{"compound": "Mg4Ga4P3N", "space_group": "I4mm, tetragonal", "method": "BEEF-vdW", "remark": "doubtful: the cell and its end members may not have kept one structure", "energy of mixing ΔE_mix (reference states: MgGaN and MgGaP, both in space group P4/nmm) [meV/atom]": 61.17}